Calculated properties

- Cl on O's site in amorphous InGaZnO4 (cooled at 270 K/ps), mean over sites: HSE (remark: a learned potential made the glass; not checked against measurements; a lower hop is often missed; one hop doesn't show how mobile it is; the sites that gave a value needn't be typical) lowest Cl hopping barrier, q = +1 1.80 eV